DFT results

Ti3SnO8 [P-43m], lattice fixed to that of Zr3SnO8 by r2SCAN meta-GGA (remark: without LO-TO splitting) => highest phonon wavenumber at q = 0 (without LO–TO splitting) 672 1/cm
WAlO4 [C2/m], +4.5% [100]/[010] shear strain by PET-MAD-S 1.6+D3(BJ) (machine-learned potential) (remark: without LO-TO splitting) => highest phonon wavenumber at q = 0 (without LO–TO splitting) 901 1/cm